Simulation summary

GGA-PBEsol predicts that ZrS (space group P63/mmc, No. 194) (remark: without LO-TO splitting) has a highest zone-center phonon frequency of 342 cm-1.

PBE+D3(BJ) gives ScTaCl8 (space group P2, No. 3) (+2% (001) biaxial strain, out-of-plane dimension fixed) a mean distance to the nearest neighbour of 2.343 Å, a shortest distance from Cl to its first shell of neighbours of 2.263 Å and a longest distance from Cl to its first shell of neighbours of 2.561 Å.